We ran mBJ on monoclinic YScTa2O8 (space group P2, #3) and found that its median energy of the optical transitions is 9.471 eV.
When monoclinic PbTi3O7 (space group P2_1/m, #11) is calculated with GW (G0W0@HSE06), the median energy of the optical transitions is 8.402 eV.
We ran DFT-HSE06 on monoclinic BeCu2GeS4 (space group C2, #5) and found that its median energy of the optical transitions is 6.668 eV.
When orthorhombic SnPb3Se2Te2 (space group Imm2, #44) is calculated with DFT-r2SCAN, the median energy of the optical transitions is 2.304 eV.
When Fe2Ge8As3P5 (space group P1) is calculated with DFT-HSE06, the median energy of the optical transitions is 4.798 eV.
When Rb2Cs2Au8As3P (space group C222) is calculated with DFT-HSE06, the median energy of the optical transitions is 3.027 eV.
We ran DFT-HSE06 on pyrochlore Lu2Ti2O7 (space group Fd-3m) and found that its median energy of the optical transitions is 8.776 eV.
We ran DFT-r2SCAN on monoclinic Cs3TlK4S4 (space group Pm, #6) and found that its median energy of the optical transitions is 5.637 eV.
When triclinic IrRh3P8 (space group P1, #1) is calculated with evGW0@r2SCAN, the median energy of the optical transitions is 4.380 eV.
When orthorhombic BeGeP2 (space group Fdd2, #43) is calculated with GW (G0W0@r2SCAN), the median energy of the optical transitions is 5.498 eV.
When orthorhombic CaAu2SiS4 (space group I222, #23) is calculated with r2SCAN0, the median energy of the optical transitions is 7.664 eV.
When triclinic Be4Si4SbNAs6 (space group P1, #1) is calculated with GW (G0W0@r2SCAN), the median energy of the optical transitions is 5.121 eV.
When monoclinic ordered ZnS0.25Te0.75 (space group Cm, #8) is calculated with DFT-HSE06, the median energy of the optical transitions is 5.679 eV.
When orthorhombic ordered Zn0.75Cd0.25Se (space group Amm2, #38) is calculated with DFT-r2SCAN, the median energy of the optical transitions is 5.654 eV and the energy of mixing from ZnSe and CdSe in the P42/mnm structure is 16.05 meV/atom.
When orthorhombic Zn3TeSe2 (space group I2_12_12_1, #24) is calculated with EV93, the median energy of the optical transitions is 4.317 eV.
We ran DFT-HSE06 on Cd2Zn2Hg2S3Se3 (space group Cm) and found that its median energy of the optical transitions is 6.053 eV.
When monoclinic MgP4 (space group P2_1/c, #14) is calculated with r2SCANh, the median energy of the optical transitions is 5.413 eV.
When orthorhombic Cu2ZnGeSe4 (space group Fmm2, #42) is calculated with DFT-HSE06, the median energy of the optical transitions is 4.811 eV.
We ran DD-r2SCANH on Li8ZnCdN4 (space group P2/m) and found that its median energy of the optical transitions is 5.912 eV.
When tetragonal SrIn2S4 (space group I422, #97) is calculated with DFT-r2SCAN, the median energy of the optical transitions is 6.255 eV.
We ran DFT-r2SCAN on tetragonal Zn2GeO4 (space group I-42d, #122) and found that its median energy of the optical transitions is 10.18 eV.
We ran DFT-PBEsol on monoclinic Li2ZnGeS4 (space group C2, #5) and found that its median energy of the optical transitions is 6.199 eV.
We ran DFT-r2SCAN on orthorhombic HfSn2GeO8 (space group Immm, #71) and found that its median energy of the optical transitions is 9.765 eV.
When tetragonal B2CSe (space group I-42d, #122) is calculated with LAK, the median energy of the optical transitions is 7.265 eV.
We ran DFT-r2SCAN on monoclinic MgCdHf2Ti2O10 (space group Cm, #8) and found that its median energy of the optical transitions is 7.782 eV and its energy of mixing from MgHfTiO5 and CdHfTiO5 in the Cmc21 structure is 4.331 meV/atom.
When Ag2SnSTe2 (space group Cmc21) is calculated with r2SCAN+D3(BJ), the median energy of the optical transitions is 3.291 eV.
When tetragonal Ag2CuVTe4 (space group P-42m, #111) is calculated with DSH, the median energy of the optical transitions is 4.602 eV.
When monoclinic BaSrTa2N2O4 (space group Cm, #8) is calculated with SOGGA11-X, the median energy of the optical transitions is 9.007 eV.
We ran DSH on CoAsS (space group P213) and found that its median energy of the optical transitions is 4.303 eV.
When Cs2NaLiGe2F12 (space group C2) is calculated with DFT-r2SCAN, the median energy of the optical transitions is 15.09 eV and the energy of mixing from CsLiGeF6 and CsNaGeF6 in the P312 structure is 2.689 meV/atom.
We ran PBE0 on orthorhombic Th2Tl2Au2Se5S (space group Amm2, #38) and found that its median energy of the optical transitions is 5.683 eV.
When triclinic AgZnInS3 (space group P1, #1) is calculated with DFT-PBEsol (remark: doubtful: it relaxed to a cell whose proportions differ from the given one's by over 8%), the median energy of the optical transitions is 4.797 eV.